At the PET-OMat-S (machine-learned potential) level, Ti3Sb (Cmcm) shows a formation energy from the elements of -0.36 eV per atom.